First-principles data

When a 180° domain wall of (100) orientation in ZrO2 in its polar orthorhombic Pca2_1 structure (with the tetragonal pattern reversed and the polar layers in register, strained across the polar axis by 0% along a and -3% along b) is calculated with LDA on r²SCAN+rVV10 geometries (remark: not checked against measurements), the wall energy is 154.3 mJ/m² and the barrier for the whole wall to move one step (with oxygen crossing the cation plane) is 44.7 mJ/m².
We ran r²SCAN+rVV10 on a 180° domain wall of (010) orientation in HfO2 in its polar orthorhombic Pca2_1 structure (with the tetragonal pattern kept and the polar layers in register, at -2% biaxial strain across the polar axis) (remark: not checked against measurements) and found that its wall energy is 507.5 mJ/m², its barrier for the whole wall to move one step (with oxygen staying in its cation tetrahedron) is 50.2 mJ/m², its field that removes the barrier for the whole wall to move at 0 K (with oxygen staying in its cation tetrahedron) is 3.4 MV/cm, its change in polarization across the wall (with oxygen staying in its cation tetrahedron) is 120.4 μC/cm² and its expansion across the wall is 10 pm.